{"compound": "KMn2OSb", "space_group": "I4mm, No. 107", "method": "r2SCAN+rVV10", "total magnetic moment per atom [Bohr magnetons per atom]": 0.00}
{"compound": "D019 Al3Y", "method": "GGA-PBE", "total magnetic moment per atom [Bohr magnetons per atom]": 0.00}
{"compound": "AgLaOS", "space_group": "P4/nmm, No. 129", "method": "r²SCAN", "total magnetic moment per atom [Bohr magnetons per atom]": 0.00}
{"compound": "AgGaSSe", "space_group": "P2_1/c, No. 14", "method": "GGA-PBE", "total magnetic moment per atom [Bohr magnetons per atom]": 0.00}
{"compound": "AlFe4LiO8", "space_group": "R3m, No. 160", "method": "r²SCAN", "total magnetic moment per atom [Bohr magnetons per atom]": 0.71, "experiment": "Li(Fe0.8Al0.2)5O8 (alloy): saturation moment per atom = 0.0886 μB (absolute saturation, 0 K)"}
{"compound": "CHf2Sb3Zr3", "space_group": "P6_3/mcm, No. 193", "method": "r²SCAN", "total magnetic moment per atom [Bohr magnetons per atom]": 0.00}
{"compound": "Y2Cu2CdTe5", "space_group": "R3m", "method": "GGA-PBE", "total magnetic moment per atom [Bohr magnetons per atom]": 0.00}
{"compound": "Be2MoN4Zn", "space_group": "I-4, No. 82", "method": "r2SCAN+rVV10", "total magnetic moment per atom [Bohr magnetons per atom]": 0.00}
{"compound": "DyMg", "space_group": "Pm-3m, No. 221", "method": "r²SCAN", "remark": "4f moments left out", "total magnetic moment per atom [Bohr magnetons per atom]": 0.00}
{"compound": "CuFeO3SSr2", "space_group": "P4/nmm, No. 129", "method": "r²SCAN", "total magnetic moment per atom [Bohr magnetons per atom]": 0.00}
{"compound": "As2EuInNi5", "space_group": "P4/mmm, No. 123", "method": "GGA-PBE", "total magnetic moment per atom [Bohr magnetons per atom]": 0.00}
{"compound": "CLYC (Cl6Cs2LiY)", "method": "r²SCAN", "total magnetic moment per atom [Bohr magnetons per atom]": 0.00}